Calculated properties

Formula  Symmetry  Method  Formation energy referenced to the R3m phases of HgIn4Sb4Te and HgAl4Sb4Te [meV atom⁻¹]
monoclinic Hg2AlIn7Sb8Te2  #6  DFT-PBEsol  4.238